First-principles data

Crystal; Space group; Functional; Result
NiCoAlO4; P2/c; r²SCAN+U; net magnetic moment μ 0.00 μB per atom
ThMnCoGa2; Imm2; r2SCAN meta-GGA; E_form -0.38 eV per atom
LaAuO2(SeO4); P2/c; r²SCAN+rVV10; E_form -1.48 eV per atom
SrMn3O4; Pm-3n; r²SCAN+U; "highest magnetic moment on any atom 3.98 μB; μ_0M_s 0.00 T; energy gain of the FM state over the most stable alternative spin configuration -106 meV per magnetic atom"